We ran r2SCAN on Sc2TiAs3 in P-3m1, No. 164 and found that its ρ is 5.181 g/cm3, its average nearest-neighbor distance is 2.669 Å, its lattice parameter a is 3.790 Å, its unit-cell parameter c is 9.338 Å and its avg. NN distance at the As site (6 neighbors) is 2.686 Å. We ran r2SCAN on Ti2Al2C3 in C2/m and found that its ρ is 3.890 g/cm3, its average nearest-neighbor distance is 2.032 Å, its lattice parameter a is 10.26 Å, its unit-cell edge length b is 3.092 Å, its unit-cell parameter c is 5.175 Å and its angle between the a and c axes of the conventional cell is 104.9 deg.